CsNaSn2Sb2 (P-3m1)
functional: vdW-DF-cx
near-Fermi-level density of states (DOS, window half-width ≈ 0.2 eV): 0.483 states/eV per atom

CuSiS3 (C2/m, no. 12)
functional: EV93
near-Fermi-level density of states (DOS, window half-width ≈ 0.2 eV): 0.428 states/eV per atom
spin polarisation of the electronic states near the Fermi level: -46.32 %
largest single-site spin moment (m_max): 0.282 μ_B

Gd2BiO2 (I4/mmm, no. 139), +0.5% uniaxial strain parallel to [001]
functional: PBEsol+U
near-Fermi-level density of states (DOS, window half-width ≈ 0.2 eV): 0.125 states/eV per atom
spin polarisation of the electronic states near the Fermi level: -0.80 %
largest single-site spin moment (m_max): 6.856 μ_B

La3CuN3 (P4/mmm, no. 123)
functional: HSE06
near-Fermi-level density of states (DOS, window half-width ≈ 0.2 eV): 0.181 states/eV per atom

Li2Cu (I4/mmm, no. 139)
functional: r²SCAN
near-Fermi-level density of states (DOS, window half-width ≈ 0.2 eV): 0.354 states/eV per atom
average band velocity magnitude at EF: 7.503 10⁵ m/s
free-carrier plasma energy averaged over all directions: 7.424 eV
in-plane Drude plasma frequency: 7.901 eV
bare c-axis plasma frequency ωp,c: 6.363 eV
bulk resistivity × MFP, directional mean: 8.465 10⁻¹⁶ Ω m²

corundum-type vanadium(III) oxide (R-3c, no. 167), uniaxial strain ∥ [0001]: +2.4%, transverse dimensions constant
functional: SOGGA11
near-Fermi-level density of states (DOS, window half-width ≈ 0.2 eV): 0.656 states/eV per atom
spin polarisation of the electronic states near the Fermi level: 54.20 %
largest single-site spin moment (m_max): 1.085 μ_B
measured: unstrained V2O3 (R-3c): ordered moment 1.2 μB (for V)

AgCu (P6_3/mmc, no. 194)
functional: r²SCAN
near-Fermi-level density of states (DOS, window half-width ≈ 0.2 eV): 0.266 states/eV per atom
average band velocity magnitude at EF: 8.514 10⁵ m/s

Zr2NiAs4 (P-4m2)
functional: HSE12s+SOC
near-Fermi-level density of states (DOS, window half-width ≈ 0.2 eV): 0.270 states/eV per atom

Y2ZnSi (Amm2)
functional: r²SCAN-L
near-Fermi-level density of states (DOS, window half-width ≈ 0.2 eV): 0.912 states/eV per atom
average band velocity magnitude at EF: 2.406 10⁵ m/s

ZrPdGa (P-6m2, no. 187)
functional: HSE06
remark: doubtful
near-Fermi-level density of states (DOS, window half-width ≈ 0.2 eV): 0.528 states/eV per atom

Li5Cu3 (P4/mmm, no. 123)
functional: TM
near-Fermi-level density of states (DOS, window half-width ≈ 0.2 eV): 0.382 states/eV per atom

TiCuAu (I4mm)
functional: WC
near-Fermi-level density of states (DOS, window half-width ≈ 0.2 eV): 0.624 states/eV per atom
average band velocity magnitude at EF: 1.946 10⁵ m/s
spin polarisation of the electronic states near the Fermi level: 14.05 %
largest single-site spin moment (m_max): 0.224 μ_B